First-principles data

bare Ni(110), recoil ejection of Ni from the surface, kick along the outward normal to the Ni atom, which has 7 Ni-Ni bonds to the surface and is outermost, 0.68 nm² cell at 0 K, one trajectory after a recoil of 5.728 eV
functional: r2SCAN molecular dynamics
site-projected magnetic moment of the Ni (atomic spheres) at 143.95 fs: 1.63 μB